Q: What does HSE06-D3(BJ)//r²SCAN+rVV10 give for the reaction O-H* + TaCl5 → O-TaCl4* + HCl on amorphous SiO2 with 4.1 OH per nm² (1.45 nm² cell) (remark: not checked against measurements; one patch of a glass that a learned potential made; the slab has a lower form)?
A: The reaction energy from the separated reactants to the adsorbed products is -1.17 eV, the reaction energy from the separated reactants to the separated products is -0.94 eV and the energy required to desorb the gaseous product is 0.23 eV.

Q: What does transition-state theory on HSE06-D3(BJ)//r²SCAN+rVV10 give for MoO2Cl2 adsorbed on a full inhibitor layer of butanoic acid (bound by nPrCOOH + NH2* → C4H7O2* + NH3; 4.3 per nm²) on a-Si3N4 with an areal density of 4.3 per nm² for NH2 and 4.3 per nm² for NH (surface cell area 1.16 nm²) (remark: not checked against measurements; one patch of a glass that a learned potential made; the slab has a lower form; with estimated vibrations)?
A: The Arrhenius parameter Ea of molecular desorption at 400 °C is 1.13 eV, the log10(k_des/s⁻¹) for molecular desorption at 250 °C is 6.6, the log10(k_des/s⁻¹) for molecular desorption at 400 °C is 9.1 and the log10(k_des/s⁻¹) for molecular desorption at 550 °C is 10.6.